Simulation summary

Compound & Symmetry & Functional & Result \\
\hline
BaYPb & Pnma & PBE & density 6.39 g/cc; decomposition energy (negative if stable) 101 meV per atom; cohesive energy of the solid 3.45 eV/atom; N(EF) 0.64 per eV per atom \\
Na₂Ba₂UO₂S₄ & P1̄ & r2SCAN & density 4.63 g/cc; decomposition energy (negative if stable) -31 meV per atom; cohesive energy of the solid 4.98 eV/atom \\